DFT results

r²SCAN run on monoclinic CaY3Mg6 in P2_1/m finished: G-modulus = 22.9 GPa, Young's modulus = 57.4 GPa, Poisson's coefficient ν = 0.25, calculated density = 2.76 g cm⁻³, B = 38.5 GPa, Ranganathan–Ostoja-Starzewski anisotropy index = 2.3
r²SCAN run on tetragonal SrPdAgSb2 in P4/nmm finished: G-modulus = 21.6 GPa, Young's modulus = 58.7 GPa, Poisson's coefficient ν = 0.36, calculated density = 7.35 g cm⁻³, B = 69.5 GPa, Ranganathan–Ostoja-Starzewski anisotropy index = 0.06